r2SCAN gives rhombohedral Ni3C an average interband ε2 from 800 to 2500 nm of 37.9, an average C_abs/V of a small sphere in water (λ = 700–1350 nm) of 5.8 μm² per μm³ and an average C_abs/V of a small sphere in water (λ = 400–700 nm) of 15.9 μm² per μm³.

r2SCAN gives Sc11Ga10 in I4/mmm an average interband ε2 from 800 to 2500 nm of 43.1, an average C_abs/V of a small sphere in water (λ = 700–1350 nm) of 4.6 μm² per μm³ and an average C_abs/V of a small sphere in water (λ = 400–700 nm) of 22.0 μm² per μm³.

r2SCAN+rVV10 predicts that Pr5Pd2Bi in I4/mcm has an average interband ε2 from 800 to 2500 nm of 42.7, an average C_abs/V of a small sphere in water (λ = 700–1350 nm) of 6.01 μm² per μm³ and an average C_abs/V of a small sphere in water (λ = 400–700 nm) of 19.8 μm² per μm³.

r2SCAN gives Cu7Ga in Fm-3m an average interband ε2 from 800 to 2500 nm of 30.2, an average C_abs/V of a small sphere in water (λ = 700–1350 nm) of 1.4 μm² per μm³ and an average C_abs/V of a small sphere in water (λ = 400–700 nm) of 24.4 μm² per μm³.

r2SCAN gives Fe7Ni5 in P4/mmm an average interband ε2 from 800 to 2500 nm of 15.5, an average C_abs/V of a small sphere in water (λ = 700–1350 nm) of 5.6 μm² per μm³ and an average C_abs/V of a small sphere in water (λ = 400–700 nm) of 13.8 μm² per μm³.

r2SCAN predicts that Ta2CrB6 in P6/mmm has an average interband ε2 from 800 to 2500 nm of 45.2, an average C_abs/V of a small sphere in water (λ = 700–1350 nm) of 4.0 μm² per μm³ and an average C_abs/V of a small sphere in water (λ = 400–700 nm) of 16.0 μm² per μm³.

r2SCAN gives V4BeC2 in Cmcm an average interband ε2 from 800 to 2500 nm of 40.0, an average C_abs/V of a small sphere in water (λ = 700–1350 nm) of 4.9 μm² per μm³ and an average C_abs/V of a small sphere in water (λ = 400–700 nm) of 12.6 μm² per μm³.

r2SCAN predicts that MnPd4Au3 in I4/mmm has an average interband ε2 from 800 to 2500 nm of 27.1, an average C_abs/V of a small sphere in water (λ = 700–1350 nm) of 5.6 μm² per μm³ and an average C_abs/V of a small sphere in water (λ = 400–700 nm) of 17.7 μm² per μm³.

r2SCAN gives Pd5AgAs in P4/mmm an average interband ε2 from 800 to 2500 nm of 34.6, an average C_abs/V of a small sphere in water (λ = 700–1350 nm) of 5.0 μm² per μm³ and an average C_abs/V of a small sphere in water (λ = 400–700 nm) of 18.1 μm² per μm³.

r2SCAN+rVV10 predicts that Ho2Mg in Cmcm has an average interband ε2 from 800 to 2500 nm of 31.9, an average C_abs/V of a small sphere in water (λ = 700–1350 nm) of 6.1 μm² per μm³ and an average C_abs/V of a small sphere in water (λ = 400–700 nm) of 16.5 μm² per μm³.

r2SCAN predicts that Zr4N in Cmce has an average interband ε2 from 800 to 2500 nm of 38.3, an average C_abs/V of a small sphere in water (λ = 700–1350 nm) of 4.7 μm² per μm³ and an average C_abs/V of a small sphere in water (λ = 400–700 nm) of 15.9 μm² per μm³.

r2SCAN predicts that Ca3Rh2Bi3 in Cmcm has an average interband ε2 from 800 to 2500 nm of 19.4, an average C_abs/V of a small sphere in water (λ = 700–1350 nm) of 7.8 μm² per μm³ and an average C_abs/V of a small sphere in water (λ = 400–700 nm) of 19.0 μm² per μm³.

r2SCAN predicts that FeCo6 in C2/m has an average interband ε2 from 800 to 2500 nm of 18.0, an average C_abs/V of a small sphere in water (λ = 700–1350 nm) of 4.4 μm² per μm³ and an average C_abs/V of a small sphere in water (λ = 400–700 nm) of 15.9 μm² per μm³.

r2SCAN gives Ba2CuGa in R3m an average interband ε2 from 800 to 2500 nm of 35.2, an average C_abs/V of a small sphere in water (λ = 700–1350 nm) of 6.3 μm² per μm³ and an average C_abs/V of a small sphere in water (λ = 400–700 nm) of 44.7 μm² per μm³.

r2SCAN+rVV10 gives YCo2B2 in I4/mmm an average interband ε2 from 800 to 2500 nm of 22.6, an average C_abs/V of a small sphere in water (λ = 700–1350 nm) of 6.5 μm² per μm³ and an average C_abs/V of a small sphere in water (λ = 400–700 nm) of 19.7 μm² per μm³.

r2SCAN gives ScGe2 in Cmcm an average interband ε2 from 800 to 2500 nm of 36.7, an average C_abs/V of a small sphere in water (λ = 700–1350 nm) of 4.7 μm² per μm³ and an average C_abs/V of a small sphere in water (λ = 400–700 nm) of 14.9 μm² per μm³.

r2SCAN predicts that BaPd4Ag8 in I4/mmm has an average interband ε2 from 800 to 2500 nm of 34.3, an average C_abs/V of a small sphere in water (λ = 700–1350 nm) of 5.7 μm² per μm³ and an average C_abs/V of a small sphere in water (λ = 400–700 nm) of 26.1 μm² per μm³.

r2SCAN predicts that Pd7Se4 in P21212 has an average interband ε2 from 800 to 2500 nm of 44.4, an average C_abs/V of a small sphere in water (λ = 700–1350 nm) of 5.2 μm² per μm³ and an average C_abs/V of a small sphere in water (λ = 400–700 nm) of 22.2 μm² per μm³.